1. molecularly adsorbed H(acac) on Mo(321), Hacac: acetylacetone (enol): detailed balance with unit sticking on RPBE//rev-vdW-DF2 (remark: the same calculation in rev-vdW-DF2 missed its lab check on binding energies) log10(kd/s⁻¹) for desorption at 200 °C 4.3, log10(kd/s⁻¹) for desorption at 300 °C 6.8, log10(kd/s⁻¹) for desorption at 400 °C 8.5
2. SiH2F2 on Si-terminated h-MoSi2(10-11): detailed balance with unit sticking on rev-vdW-DF2 (remark: this method missed its lab check on binding energies) log10(kd/s⁻¹) for desorption at 200 °C 12.9, log10(kd/s⁻¹) for desorption at 300 °C 13.1, log10(kd/s⁻¹) for desorption at 400 °C 13.3
3. Rh(C2H4)2Cp adsorbed on Rh(211): detailed balance with unit sticking on rev-vdW-DF2 (remark: this method missed its lab check on binding energies; some starts fell apart, so it may be short-lived) log10(kd/s⁻¹) for desorption at 200 °C -12.9, log10(kd/s⁻¹) for desorption at 300 °C -7.4, log10(kd/s⁻¹) for desorption at 400 °C -3.5
4. cyclo[C(C(CH3)2)CHCHC(CH2)CHCH] adsorbed on Ru(0001): detailed balance with unit sticking on optB88-vdW//rev-vdW-DF2 (remark: the same calculation in rev-vdW-DF2 missed its lab check on binding energies) log10(kd/s⁻¹) for desorption at 200 °C -24.0, log10(kd/s⁻¹) for desorption at 300 °C -16.2, log10(kd/s⁻¹) for desorption at 400 °C -10.8
5. CO(ads) on the mixed Si–Ti termination of C54-TiSi2(131) (unit cell edges a < b < c): detailed balance with unit sticking on rev-vdW-DF2 (remark: this method missed its lab check on binding energies) log10(kd/s⁻¹) for desorption at 200 °C -2.7, log10(kd/s⁻¹) for desorption at 300 °C 0.7, log10(kd/s⁻¹) for desorption at 400 °C 3.0
6. N(CH3)3 on Al/Rh-terminated RhAl(110): detailed balance with unit sticking on rev-vdW-DF2 (remark: this method missed its lab check on binding energies) log10(kd/s⁻¹) for desorption at 200 °C 6.7, log10(kd/s⁻¹) for desorption at 300 °C 8.4, log10(kd/s⁻¹) for desorption at 400 °C 9.5